Relaxed structures from a DFT study of interstitial H in amorphous In-Ge oxide (In:Ge = 5:1)

They can include metastable forms and reference structures, such as a clean host or a free molecule. Learned potentials proposed many of the starting structures, and made any amorphous part.

A periodic cell (Ge10HIn50O95, charge +1), relaxed in HSE06:
156
Lattice="12.6658 0 0 0 12.6658 0 0 0 12.6658" pbc="T T T"
Ge 8.275 4.988 0.044
O 0.099 0.744 0.131
O 9.177 6.472 0.102
In 3.231 2.291 0.239
O 3.524 5.267 0.171
O 7.108 9.336 0.189
Ge 8.774 9.827 0.154
O 8.799 11.562 0.442
O 2.919 0.157 0.531
O 10.047 1.313 0.513
O 4.727 8.05 0.475
In 10.839 12.041 0.608
O 6.612 5.285 0.673
In 0.252 8.755 0.836
O 11.641 6.986 1.008
O 6.353 12.298 1.048
In 11.701 2.347 1.09
O 2.411 9.57 1.05
O 8.715 3.699 1.159
O 9.839 9.268 1.388
O 4.805 2.106 1.533
In 6.761 2.675 1.486
O 12.308 10.879 1.494
O 2.138 3.416 1.579
Ge 2.961 4.998 1.816
In 1.16 12.382 1.837
In 6.086 8.893 1.916
In 4.58 0.088 2.03
In 9.695 7.296 2.012
In 12.352 5.631 2.407
O 1.745 6.103 2.38
O 12.278 3.612 2.536
O 4.604 10.461 2.547
In 8.009 12.035 2.471
Ge 2.971 9.81 2.669
O 7.703 1.369 2.82
O 7.673 7.434 2.776
O 12.436 1.017 2.903
In 6.256 5.711 2.901
O 0.22 8.625 2.934
O 4.226 4.727 2.981
O 10.286 5.575 3.032
O 5.037 7.399 2.978
O 10.093 11.811 3.01
O 2.616 0.941 3.139
O 6.969 3.83 3.286
In 9.079 3.894 3.291
O 1.893 11.025 3.288
In 1.25 2.543 3.359
In 11.394 10.037 3.404
O 7.176 10.211 3.4
O 3.055 8.627 3.924
O 5.393 0.044 4.005
O 10.225 8.271 3.965
In 10.808 0.629 4.343
In 1.336 7.447 4.28
In 8.29 8.778 4.444
O 9.827 2.461 4.508
O 12.621 5.936 4.552
Ge 4.442 7.382 4.645
In 6.794 1.574 4.691
In 5.44 10.693 4.735
In 3.458 0.57 5.038
O 1.913 3.541 5.03
O 5.649 5.901 5.035
In 3.922 4.368 5.112
O 8.812 5.066 5.148
In 10.632 6.251 5.114
O 12.116 11.082 5.102
O 3.069 6.403 5.175
O 8.17 12.622 5.16
O 4.675 2.268 5.347
In 1.577 10.768 5.403
O 5.283 8.648 5.505
O 3.649 11.194 5.558
O 1.085 8.806 5.906
O 1.699 0.135 6.13
O 9.436 10.254 6.097
O 7.975 7.796 6.192
O 11.111 0.769 6.379
O 7.287 2.63 6.44
In 9.334 3.335 6.427
In 7.285 5.785 6.387
In 0.6 4.223 6.459
O 11.188 4.355 6.49
O 6.665 10.622 6.488
Ge 8.189 11.479 6.456
O 10.87 7.263 6.914
In 11.281 11.478 7.016
O 4.386 4.325 7.168
In 5.287 2.466 7.386
In 6.297 8.633 7.39
In 1.292 7.634 7.562
O 6.109 0.44 7.699
O 0.477 5.813 7.746
In 9.608 8.619 7.673
O 0.893 2.594 7.904
O 8.65 5.083 7.867
O 3.352 7.629 7.945
O 8.839 12.12 7.977
O 6.231 6.574 8.082
In 1.836 0.228 8.172
O 9.612 2.334 8.237
In 11.622 1.821 8.289
In 10.964 5.621 8.269
In 7.867 1.324 8.505
O 3.551 1.657 8.489
In 4.31 5.874 8.573
O 12.498 12.391 8.578
O 7.936 9.055 8.658
O 10.785 10.171 8.651
O 3.182 11.423 8.947
O 5.33 9.556 9.043
In 5.365 11.665 8.952
O 1.152 9.036 9.076
O 6.312 2.62 9.249
H 4.009 1.268 9.259
In 3.256 9.199 9.333
O 11.475 3.949 9.403
O 2.718 5.01 9.528
In 2.198 3.021 9.585
In 7.881 5.85 9.625
O 9.914 6.783 9.708
In 9.296 11.355 9.964
In 12.358 10.078 10.114
O 1.633 1.004 10.311
O 7.138 11.239 10.335
O 11.603 1.63 10.436
O 8.495 0.8 10.53
O 5.651 4.878 10.457
In 7.007 9.133 10.529
O 4.881 0.072 10.732
Ge 5.655 3.151 10.768
O 3.702 7.345 10.845
Ge 12.22 4.187 10.945
O 6.932 7.146 10.927
Ge 0.005 0.304 10.982
O 3.943 2.759 11.049
O 12.529 5.923 11.015
O 8.471 4.282 11.11
O 9.151 9.536 11.147
O 11.096 11.783 11.106
O 0.93 11.415 11.155
In 2.968 11.982 11.164
In 9.681 2.327 11.321
In 2.04 5.894 11.27
O 3.455 9.932 11.305
O 1.188 3.686 11.352
In 10.861 7.117 11.553
O 11.86 8.896 11.7
In 6.746 0.104 11.752
O 6.597 2.337 12.025
In 5.294 6.344 11.971
O 11.112 3.719 12.219
Ge 3.236 8.524 12.333
O 1.715 7.619 12.411

A periodic cell (Ge10HIn50O95, charge +1), relaxed in r2SCAN:
156
Lattice="12.6658 0 0 0 12.6658 0 0 0 12.6658" pbc="T T T"
In 3.138 2.324 0.125
Ge 8.326 4.995 0.065
O 9.163 6.519 0.107
O 0.086 0.774 0.164
O 3.547 5.228 0.154
O 6.967 9.517 0.249
Ge 8.679 9.91 0.216
O 10.027 1.347 0.446
O 2.879 0.181 0.543
O 4.734 8.01 0.487
O 8.69 11.652 0.542
In 10.793 12.06 0.597
O 6.631 5.213 0.702
H 6.067 11.199 0.71
In 0.276 8.765 0.808
O 6.127 12.147 0.927
O 11.635 7.011 1
O 2.423 9.555 1.05
In 11.653 2.366 1.138
O 8.764 3.716 1.195
O 4.787 2.127 1.385
In 6.728 2.781 1.441
O 9.732 9.329 1.461
O 12.289 10.858 1.467
O 2.1 3.429 1.552
Ge 2.981 4.987 1.81
In 1.149 12.36 1.804
In 9.695 7.323 2.026
In 6.087 8.797 1.991
In 4.465 0.207 2.103
In 12.367 5.642 2.402
O 1.773 6.108 2.389
O 12.245 3.617 2.616
O 4.625 10.42 2.57
O 7.513 1.284 2.683
Ge 2.978 9.792 2.675
In 8.102 12.008 2.731
O 7.652 7.404 2.811
O 12.484 1.02 2.899
O 0.239 8.604 2.927
O 4.246 4.662 2.972
O 10.302 5.599 3.046
In 6.263 5.674 2.951
O 4.957 7.329 2.976
O 10.183 11.841 2.99
O 2.649 0.953 3.179
O 6.978 3.762 3.339
In 9.121 3.899 3.308
O 1.91 11.031 3.281
In 1.282 2.56 3.355
In 11.403 10.019 3.388
O 7.187 10.177 3.426
O 5.349 0.05 4.019
O 10.239 8.252 3.976
O 3.048 8.656 3.991
In 1.336 7.44 4.305
In 10.966 0.604 4.369
O 9.795 2.375 4.47
In 8.32 8.787 4.546
In 6.761 1.65 4.634
O 12.642 5.902 4.59
Ge 4.43 7.378 4.672
In 5.395 10.701 4.737
O 1.949 3.529 5.047
O 5.66 5.907 5.04
O 8.13 12.577 5.029
In 3.433 0.617 5.14
In 3.949 4.36 5.137
In 10.625 6.25 5.138
O 12.092 11.14 5.057
O 8.787 5.05 5.155
O 3.062 6.386 5.204
O 4.708 2.303 5.31
In 1.568 10.773 5.404
O 5.321 8.639 5.491
O 3.64 11.217 5.663
O 1.005 8.821 5.913
O 9.438 10.231 6.035
O 1.594 0.146 6.068
O 8.008 7.744 6.274
O 11.08 0.757 6.413
O 7.316 2.577 6.447
In 9.341 3.292 6.407
In 0.582 4.252 6.423
In 7.243 5.727 6.443
O 6.686 10.605 6.432
Ge 8.203 11.472 6.387
O 11.156 4.369 6.467
O 10.935 7.265 6.936
In 11.267 11.433 7.017
O 4.597 4.391 7.153
In 5.204 2.393 7.429
In 6.331 8.68 7.4
O 6.127 0.4 7.635
In 1.217 7.634 7.58
O 0.462 5.779 7.809
In 9.616 8.493 7.835
O 0.787 2.675 7.896
O 8.645 5.071 7.906
O 3.315 7.663 7.892
O 8.884 12.13 7.887
In 1.885 0.241 8.132
O 6.253 6.642 8.145
O 3.397 1.693 8.176
In 11.627 1.772 8.283
O 9.633 2.349 8.26
In 10.944 5.583 8.288
In 7.879 1.316 8.428
In 4.315 5.932 8.549
O 12.544 12.318 8.568
O 7.955 9.198 8.687
O 10.767 10.146 8.669
O 5.327 9.597 9.039
O 3.159 11.406 8.973
In 5.301 11.755 8.969
O 1.138 9.031 9.106
O 6.351 2.597 9.225
In 3.251 9.211 9.315
In 2.307 2.972 9.459
O 11.306 3.951 9.529
O 2.753 5.004 9.464
O 9.883 6.896 9.65
In 7.823 5.844 9.656
In 9.285 11.319 9.915
In 12.372 10.14 10.115
O 7.156 11.278 10.323
O 1.67 1.008 10.356
O 11.666 1.636 10.428
O 8.558 0.817 10.467
O 5.752 4.877 10.454
In 6.945 9.175 10.539
Ge 5.685 3.134 10.731
O 4.922 0.048 10.82
O 3.739 7.324 10.81
Ge 0.051 0.323 11.029
O 3.974 2.79 10.985
Ge 12.263 4.197 10.96
O 12.541 5.947 10.983
O 6.952 7.19 10.999
O 8.54 4.318 11.121
O 11.086 11.788 11.105
In 9.755 2.393 11.209
In 2.066 5.881 11.213
O 9.094 9.553 11.231
O 0.945 11.415 11.247
In 2.991 12.002 11.166
O 1.257 3.693 11.285
O 3.493 9.926 11.311
In 10.854 7.148 11.531
In 6.838 0.197 11.685
O 11.851 8.926 11.692
O 6.677 2.355 11.994
In 5.306 6.312 11.982
O 11.179 3.76 12.274
Ge 3.258 8.508 12.322
O 1.735 7.598 12.387

A periodic cell (Ge10HIn50O95, charge +1), relaxed in HSE06:
156
Lattice="12.6658 0 0 0 12.6658 0 0 0 12.6658" pbc="T T T"
O 0.086 0.734 0.128
Ge 8.296 4.988 0.063
O 9.18 6.48 0.122
In 3.222 2.263 0.165
O 3.549 5.275 0.161
O 6.977 9.556 0.274
Ge 8.689 9.928 0.25
O 2.884 0.151 0.542
O 10.065 1.345 0.479
O 4.729 8.041 0.483
In 10.832 12.061 0.564
O 6.624 5.259 0.692
H 6.182 11.191 0.662
O 8.754 11.638 0.669
In 0.262 8.752 0.832
O 6.111 12.148 0.823
O 11.643 6.994 1.024
In 11.725 2.36 1.073
O 2.413 9.551 1.059
O 8.729 3.702 1.185
O 4.836 2.048 1.427
In 6.762 2.71 1.463
O 2.168 3.401 1.534
O 9.737 9.28 1.453
O 12.282 10.867 1.483
Ge 2.989 4.983 1.799
In 1.152 12.35 1.811
In 9.702 7.299 2.028
In 6.083 8.804 1.98
In 4.494 0.119 2.094
In 12.368 5.627 2.411
O 1.769 6.072 2.39
O 12.308 3.605 2.539
O 4.62 10.427 2.567
O 7.522 1.244 2.736
Ge 2.976 9.792 2.675
O 7.658 7.4 2.799
In 8.184 11.997 2.815
O 12.515 1.027 2.9
In 6.261 5.661 2.934
O 0.247 8.617 2.94
O 4.244 4.668 2.973
O 10.3 5.574 3.044
O 4.995 7.33 2.975
O 10.231 11.815 3.128
O 2.662 0.938 3.162
In 1.319 2.56 3.332
O 6.982 3.761 3.311
In 9.106 3.898 3.302
O 1.914 11.025 3.29
In 11.431 10.014 3.448
O 7.19 10.177 3.438
O 3.063 8.624 3.948
O 5.344 0.024 4.021
O 10.236 8.247 3.98
In 1.353 7.428 4.294
In 11.007 0.66 4.373
O 9.822 2.403 4.464
In 8.305 8.749 4.496
O 12.631 5.924 4.563
In 6.731 1.611 4.663
Ge 4.45 7.363 4.66
In 5.412 10.685 4.75
O 1.922 3.551 5.028
O 5.671 5.899 5.032
In 3.432 0.582 5.107
In 3.935 4.351 5.128
O 8.782 5.058 5.149
In 10.633 6.239 5.132
O 12.14 11.064 5.147
O 8.099 12.558 5.067
O 3.083 6.383 5.188
O 4.684 2.277 5.323
In 1.596 10.742 5.421
O 5.305 8.632 5.497
O 3.65 11.196 5.633
O 1.08 8.783 5.911
O 1.634 0.114 6.089
O 9.424 10.227 6.069
O 7.975 7.776 6.242
O 11.126 0.776 6.401
O 7.308 2.569 6.437
In 9.327 3.314 6.389
In 0.572 4.248 6.436
In 7.257 5.765 6.433
Ge 8.19 11.459 6.419
O 11.149 4.388 6.456
O 6.667 10.61 6.469
O 10.868 7.268 6.925
In 11.31 11.49 7.048
O 4.549 4.376 7.138
In 5.172 2.395 7.436
In 6.309 8.675 7.41
In 1.25 7.631 7.589
O 6.107 0.421 7.652
In 9.605 8.604 7.711
O 0.439 5.811 7.764
O 0.79 2.696 7.899
O 8.628 5.097 7.903
O 3.323 7.656 7.931
O 8.86 12.145 7.905
In 1.882 0.271 8.139
O 6.237 6.637 8.123
O 3.383 1.716 8.217
O 9.62 2.347 8.206
In 11.618 1.838 8.296
In 10.918 5.615 8.276
In 7.861 1.347 8.417
In 4.314 5.912 8.531
O 12.533 12.419 8.603
O 7.955 9.145 8.68
O 10.776 10.187 8.661
O 3.136 11.399 8.947
In 5.265 11.75 8.936
O 5.32 9.607 9.043
O 1.127 9.027 9.101
O 6.318 2.605 9.231
In 3.244 9.212 9.328
In 2.302 2.985 9.487
O 11.344 3.97 9.467
O 2.765 5.012 9.488
In 7.855 5.888 9.66
O 9.894 6.844 9.707
In 9.274 11.369 9.924
In 12.345 10.081 10.137
O 7.138 11.303 10.299
O 1.653 1.01 10.354
O 11.624 1.648 10.436
O 8.525 0.849 10.473
O 5.745 4.907 10.458
In 6.971 9.207 10.528
Ge 5.676 3.176 10.733
O 4.858 0.051 10.764
O 3.717 7.343 10.84
Ge 12.251 4.196 10.923
Ge 0.026 0.315 10.96
O 3.976 2.817 11.027
O 12.546 5.936 10.998
O 6.945 7.225 10.982
O 8.509 4.308 11.126
O 11.067 11.795 11.089
In 2.95 11.991 11.147
In 2.065 5.88 11.233
O 9.069 9.639 11.247
O 0.91 11.409 11.179
In 9.725 2.374 11.273
O 1.231 3.697 11.26
O 3.439 9.928 11.31
In 6.745 0.236 11.609
In 10.868 7.103 11.559
O 11.826 8.901 11.72
O 6.635 2.369 11.999
In 5.306 6.351 11.973
O 11.169 3.748 12.234
Ge 3.24 8.511 12.328
O 1.719 7.603 12.401

A periodic cell (Ge10HIn50O95, charge +1), relaxed in r2SCAN:
156
Lattice="12.6658 0 0 0 12.6658 0 0 0 12.6658" pbc="T T T"
O 10.153 1.452 0.024
Ge 8.376 4.911 0.132
O 9.162 6.462 0.126
In 3.141 2.178 0.183
O 11.568 4.264 0.204
O 3.498 5.301 0.159
Ge 8.764 9.863 0.232
In 10.887 12.102 0.157
O 0.151 0.983 0.307
O 7.084 9.412 0.261
O 4.778 8.029 0.44
O 8.845 11.618 0.378
O 2.923 0.008 0.632
O 6.655 5.127 0.745
In 0.284 8.836 0.739
O 11.564 7.177 0.893
O 2.441 9.524 1.01
O 6.432 12.238 1.159
In 11.423 2.402 1.287
O 8.859 3.688 1.314
O 12.247 10.988 1.343
O 4.781 2.063 1.452
O 2.04 3.402 1.494
In 6.746 2.704 1.554
O 9.757 9.323 1.552
Ge 2.901 4.956 1.78
In 12.237 5.491 1.941
In 1.093 12.426 1.924
In 4.599 0.044 2.005
In 6.101 8.869 1.983
In 9.668 7.289 2.052
O 1.599 6.007 2.353
Ge 2.971 9.77 2.637
O 4.612 10.411 2.576
In 7.984 12.023 2.627
O 12.139 3.611 2.789
O 7.649 7.398 2.838
O 12.309 1.025 2.947
O 7.748 1.413 2.861
O 4.178 4.692 2.949
In 6.225 5.691 2.933
O 0.243 8.692 2.853
O 4.965 7.382 2.978
O 2.538 1.013 3.108
O 10.383 5.608 3.059
O 10.016 11.787 3.067
In 11.298 10.037 3.227
O 1.959 11.046 3.244
In 1.183 2.586 3.377
O 6.953 3.812 3.405
In 9.108 3.937 3.438
O 7.143 10.154 3.49
O 5.334 0.044 4.007
O 10.251 8.209 4.021
O 2.99 8.643 3.962
In 1.261 7.387 4.191
In 10.737 0.596 4.365
In 8.324 8.765 4.547
In 6.761 1.636 4.727
O 9.854 2.482 4.674
Ge 4.393 7.381 4.666
In 5.369 10.686 4.776
O 0.037 5.886 4.88
O 12.133 11.041 4.899
In 3.42 0.626 4.981
O 5.63 5.906 5.046
O 1.942 3.489 5.078
In 3.92 4.344 5.114
O 3.03 6.366 5.139
O 8.085 12.59 5.064
O 8.823 5.134 5.215
In 10.681 6.291 5.183
In 1.562 10.707 5.303
O 4.709 2.277 5.381
O 5.246 8.628 5.554
O 3.606 11.237 5.7
O 1.574 0.165 5.908
O 0.966 8.778 5.85
O 9.407 10.201 5.972
O 8.032 7.751 6.334
O 10.915 0.451 6.406
In 0.528 4.354 6.356
Ge 8.196 11.44 6.356
In 7.205 5.747 6.451
O 6.663 10.595 6.461
O 7.36 2.518 6.558
In 9.325 3.381 6.597
O 11.113 4.447 6.684
In 11.329 11.112 6.809
O 11.108 7.259 7.055
O 4.516 4.357 7.155
In 6.353 8.699 7.434
In 5.059 2.365 7.545
In 0.998 7.652 7.556
O 5.959 0.405 7.703
O 0.55 2.738 7.822
In 2.078 0.007 7.892
O 8.508 4.973 7.939
O 3.133 7.561 7.932
In 9.6 8.354 7.879
O 8.72 12.067 7.905
O 0.609 5.675 8.031
In 11.683 1.371 8.121
O 6.205 6.667 8.15
O 3.192 1.722 8.287
O 0.069 12.091 8.31
In 7.826 1.266 8.38
O 9.748 2.219 8.42
In 11.114 5.572 8.493
In 4.269 5.93 8.494
O 10.78 10.033 8.525
O 8 9.233 8.768
O 1.111 9.173 8.985
O 5.309 9.545 9.077
O 3.244 11.425 9.065
In 5.407 11.706 9.117
O 6.372 2.582 9.25
In 1.94 3.049 9.333
In 3.21 9.176 9.262
O 9.801 6.877 9.607
O 3.106 4.744 9.733
In 7.804 5.776 9.707
In 9.178 11.083 9.76
O 10.978 4.031 10.032
In 12.41 10.425 9.964
O 11.985 1.6 10.274
O 8.441 0.757 10.396
O 5.912 4.86 10.506
O 7.156 11.137 10.458
In 6.905 9.079 10.634
In 9.788 2.334 10.736
H 3.839 3.806 10.746
Ge 6.007 3.136 10.841
O 12.381 6.23 10.814
O 3.741 7.287 10.788
O 10.877 11.702 10.789
O 5.029 0.031 10.968
O 2.11 1.487 10.983
O 6.949 7.13 11.043
O 1.095 3.963 11.147
In 2.041 5.941 11.131
O 0.992 11.771 11.106
Ge 0.496 0.789 11.245
O 4.253 3.011 11.229
O 8.5 4.223 11.182
Ge 12.113 4.544 11.242
O 9.198 9.266 11.306
O 3.387 9.862 11.266
In 3.126 11.942 11.272
In 10.695 7.518 11.474
O 12.005 9.133 11.579
In 6.99 0.064 11.877
In 5.315 6.249 12.028
O 6.813 2.27 12.125
Ge 3.264 8.454 12.31
O 1.731 7.557 12.396

A periodic cell (Ge10HIn50O95, charge +1), relaxed in HSE06:
156
Lattice="12.6658 0 0 0 12.6658 0 0 0 12.6658" pbc="T T T"
Ge 8.364 4.912 0.132
O 9.166 6.451 0.125
In 10.906 12.107 0.125
In 3.172 2.153 0.213
O 11.59 4.264 0.185
O 3.503 5.32 0.177
Ge 8.776 9.868 0.238
O 0.166 0.97 0.303
O 7.102 9.411 0.267
O 4.775 8.029 0.447
O 8.884 11.614 0.391
O 6.656 5.155 0.736
In 0.275 8.824 0.736
O 2.94 12.66 0.652
O 11.555 7.176 0.881
O 2.429 9.498 1.013
O 6.48 12.23 1.15
In 11.456 2.403 1.255
O 8.842 3.695 1.317
O 12.235 11.008 1.347
O 4.804 2.022 1.472
O 2.071 3.387 1.497
In 6.757 2.688 1.571
O 9.758 9.317 1.554
Ge 2.897 4.951 1.783
In 12.222 5.494 1.92
In 1.08 12.43 1.949
In 9.663 7.292 2.044
In 6.111 8.858 1.975
In 4.646 12.664 1.979
O 1.579 5.98 2.348
Ge 2.972 9.764 2.626
O 4.612 10.395 2.553
In 7.996 12.019 2.646
O 12.149 3.613 2.747
O 7.655 7.399 2.835
O 0.223 8.682 2.843
O 12.281 1.037 2.942
O 7.714 1.396 2.895
In 6.224 5.691 2.93
O 4.163 4.699 2.961
O 10.382 5.616 3.049
O 4.996 7.377 2.987
O 2.482 1.015 3.129
O 10.003 11.773 3.141
In 11.302 10.038 3.237
O 1.956 11.03 3.235
In 1.171 2.602 3.377
O 6.963 3.831 3.38
In 9.101 3.963 3.438
O 7.14 10.147 3.489
O 2.993 8.603 3.91
O 5.318 0.02 3.988
O 10.237 8.215 4.016
In 1.259 7.378 4.178
In 10.712 0.641 4.356
In 8.325 8.767 4.538
O 9.844 2.514 4.67
Ge 4.397 7.367 4.659
In 6.738 1.599 4.754
In 5.376 10.665 4.766
O 0.021 5.9 4.88
O 12.153 10.974 4.931
In 3.414 0.588 4.955
O 5.625 5.891 5.05
O 1.909 3.516 5.07
In 3.898 4.331 5.114
O 3.036 6.363 5.136
O 8.047 12.572 5.083
O 8.829 5.154 5.216
In 10.676 6.308 5.172
In 1.572 10.684 5.297
O 4.692 2.239 5.397
O 5.226 8.617 5.556
O 3.609 11.203 5.64
O 1.031 8.749 5.842
O 1.613 0.119 5.941
O 9.393 10.206 5.99
O 8.006 7.779 6.324
O 10.951 0.47 6.381
In 0.506 4.379 6.354
In 7.209 5.785 6.434
Ge 8.176 11.429 6.372
O 6.646 10.587 6.465
O 7.37 2.49 6.556
In 9.309 3.403 6.603
O 11.101 4.455 6.71
In 11.321 11.141 6.805
O 11.05 7.259 7.037
O 4.455 4.318 7.151
In 6.334 8.703 7.44
In 5.027 2.341 7.559
In 1.058 7.675 7.559
O 5.952 0.404 7.742
O 0.55 2.779 7.832
O 8.437 4.959 7.928
In 9.59 8.377 7.862
O 8.707 12.078 7.905
In 2.073 12.657 7.921
O 0.597 5.724 7.998
O 3.155 7.564 7.978
In 11.697 1.4 8.105
O 6.176 6.672 8.123
O 3.169 1.708 8.317
O 0.059 12.118 8.305
In 7.82 1.281 8.381
O 9.754 2.212 8.406
In 11.132 5.61 8.491
In 4.265 5.906 8.465
O 10.785 10.048 8.51
O 8.001 9.243 8.759
O 1.133 9.207 8.967
O 5.321 9.557 9.094
O 3.258 11.426 9.078
In 5.411 11.705 9.144
O 6.342 2.572 9.261
In 1.947 3.063 9.335
In 3.226 9.184 9.287
O 9.791 6.879 9.593
O 3.119 4.747 9.736
In 7.805 5.77 9.705
In 9.188 11.087 9.742
O 10.971 4.042 10.022
In 12.415 10.429 9.958
O 12.005 1.603 10.267
O 8.434 0.793 10.396
O 5.925 4.86 10.523
O 7.189 11.142 10.467
In 6.942 9.086 10.631
In 9.803 2.34 10.72
H 3.857 3.793 10.78
O 12.349 6.245 10.792
O 3.738 7.289 10.821
O 10.877 11.691 10.774
Ge 6.019 3.142 10.852
O 2.122 1.522 11.018
O 6.938 7.139 11.007
O 5.035 12.65 11.001
O 1.084 4.002 11.114
O 1.006 11.801 11.068
Ge 0.519 0.813 11.244
O 8.493 4.223 11.185
Ge 12.103 4.567 11.222
In 2.07 5.927 11.155
O 4.274 3.02 11.27
O 9.206 9.266 11.317
O 3.363 9.852 11.282
In 3.128 11.925 11.294
In 10.691 7.526 11.463
O 12.014 9.134 11.572
In 7.008 0.071 11.871
In 5.325 6.264 12.024
O 6.804 2.271 12.142
Ge 3.257 8.44 12.32
O 1.724 7.545 12.394
O 10.192 1.459 12.663

A periodic cell (Ge10HIn50O95, charge -1), relaxed in r2SCAN:
156
Lattice="12.6658 0 0 0 12.6658 0 0 0 12.6658" pbc="T T T"
O 0.066 0.726 0.093
In 3.134 2.347 0.098
Ge 8.301 4.993 0.074
O 9.165 6.501 0.114
Ge 8.744 9.851 0.147
O 3.548 5.214 0.15
O 7.064 9.388 0.173
O 8.711 11.602 0.378
O 9.976 1.333 0.476
O 4.753 8.015 0.499
In 10.784 12.063 0.545
O 2.88 0.215 0.59
O 6.618 5.25 0.702
In 0.277 8.745 0.818
O 11.624 7 1.015
O 2.438 9.562 1.035
In 11.658 2.314 1.086
O 8.739 3.702 1.176
O 6.334 12.421 1.199
O 4.73 2.233 1.43
O 9.783 9.308 1.421
O 12.255 10.831 1.394
In 6.708 2.763 1.486
O 2.098 3.427 1.55
In 1.085 12.351 1.723
Ge 2.969 4.986 1.813
In 6.081 8.983 1.939
In 9.664 7.302 2.031
In 4.513 0.261 2.142
O 1.728 6.114 2.321
In 12.32 5.579 2.366
O 12.219 3.572 2.555
Ge 2.97 9.888 2.647
O 4.589 10.573 2.58
In 7.984 12.114 2.559
O 7.792 1.515 2.804
O 7.622 7.47 2.764
O 12.455 0.978 2.861
In 6.202 5.789 2.944
O 0.215 8.652 2.912
O 10.078 11.874 2.857
O 4.211 4.799 3.015
O 10.245 5.551 3.028
O 4.959 7.544 3
O 1.83 11.079 3.201
O 2.72 0.967 3.3
In 1.244 2.509 3.313
In 9.079 3.826 3.316
O 6.954 3.9 3.315
In 11.305 10.038 3.296
O 7.142 10.25 3.429
O 10.202 8.244 3.941
O 2.973 8.822 4.023
O 5.473 0.177 4.097
In 1.312 7.411 4.206
In 10.848 0.533 4.396
O 12.62 5.877 4.503
In 8.266 8.796 4.48
O 9.901 2.425 4.557
In 6.901 1.71 4.68
Ge 4.429 7.515 4.685
In 5.349 10.84 4.791
O 12.008 11.217 4.886
O 1.957 3.364 4.993
O 5.63 6.081 5.039
In 10.63 6.183 5.11
O 3.051 6.512 5.131
O 8.331 12.631 5.053
In 3.561 0.9 5.228
O 8.781 5.015 5.203
O 4.9 2.545 5.253
In 3.888 4.478 5.272
In 1.56 10.585 5.268
O 3.493 11.481 5.54
O 5.181 8.818 5.579
O 0.926 8.681 5.853
O 9.407 10.164 5.961
O 7.934 7.741 6.206
O 6.718 10.691 6.421
Ge 8.287 11.485 6.368
O 11.318 0.817 6.454
O 7.438 2.509 6.528
In 9.427 3.344 6.478
O 11.304 4.345 6.53
In 7.155 5.66 6.496
In 0.802 4.281 6.553
H 2.643 4.704 6.868
O 10.882 7.251 6.87
O 1.065 11.455 7.024
In 11.661 11.534 7.059
O 5.152 4.503 7.168
O 3.384 1.418 7.358
In 5.322 2.399 7.389
In 6.389 8.726 7.377
In 1.34 7.639 7.559
In 9.662 8.661 7.579
O 6.163 0.398 7.716
O 8.675 5.069 7.898
O 0.448 5.876 7.903
O 3.423 7.637 7.915
O 8.936 12.126 7.888
O 0.929 2.604 7.966
O 6.339 6.746 8.227
In 1.956 0.144 8.25
O 9.655 2.376 8.34
In 11.004 5.657 8.285
In 11.659 1.941 8.375
In 7.93 1.293 8.48
In 4.436 5.905 8.606
O 8.075 9.267 8.644
O 10.932 10.197 8.572
O 12.509 12.658 8.977
O 5.411 9.584 9.057
O 3.307 11.415 9.092
In 5.427 11.751 9.101
O 6.351 2.564 9.245
O 1.238 8.944 9.182
In 3.336 9.205 9.335
In 2.269 2.987 9.545
O 11.477 3.992 9.45
O 2.84 4.968 9.499
In 7.923 5.87 9.652
O 9.937 6.818 9.721
In 9.331 11.274 9.86
In 12.434 10.058 10.131
O 1.836 1.031 10.357
O 7.214 11.241 10.365
O 8.547 0.79 10.511
O 5.738 4.862 10.467
In 7.04 9.125 10.505
O 11.699 1.825 10.603
Ge 5.724 3.117 10.757
O 3.762 7.309 10.821
Ge 0.006 0.302 10.851
O 4 2.715 10.921
O 5 0.008 10.968
Ge 12.263 4.1 10.998
O 6.995 7.155 11.001
O 8.519 4.308 11.127
O 12.586 5.86 11.079
O 11.087 11.782 11.067
In 2.074 5.878 11.222
O 9.187 9.49 11.166
O 0.981 11.431 11.177
In 9.668 2.382 11.293
O 3.535 9.91 11.335
In 3.044 11.982 11.255
O 1.285 3.652 11.357
In 10.896 7.071 11.566
O 11.882 8.868 11.688
In 6.908 0.07 11.88
O 6.685 2.354 12.031
In 5.333 6.317 11.988
O 11.127 3.806 12.308
Ge 3.278 8.497 12.335
O 1.751 7.601 12.389
